At the r2SCAN+rVV10 level, a 2-atom Au cluster on bare CoSi₂(111), ending in a Si-Co-Si trilayer (most stable isomer lying flat on the surface) shows a shortest Au-Au distance within the cluster of 2.85 Å, a shortest distance to a surface Si atom of 2.45 Å, a net Bader charge on the cluster of -0.81 e, a net Hirshfeld spin moment on the cluster of 0.0 μB and an adhesion energy against the free cluster frozen in this shape (positive if bound) of 5.69 eV.